Computed values

- Br2NbSe2 (No. 12): LDA (remark: doubtful) electron effective mass 0.58 m_e
- MgSc2Zn (P4/mmm), (110) surface, 9.4 Å film: HSE06 density of states within about 0.2 eV of the Fermi energy 0.886 states/eV per atom
- Cu4GaGe (No. 74): optB86b-vdW (remark: doubtful: it includes the strain energy of another functional's geometry) E_form -0.02 eV per atom
- AgVZr (No. 129), (1 0 0) surface plane, d_slab = 10.7 Å: r2SCAN+SOC (remark: doubtful: it includes the strain energy of another functional's geometry) surface energy per unit area 1.86 J/m^2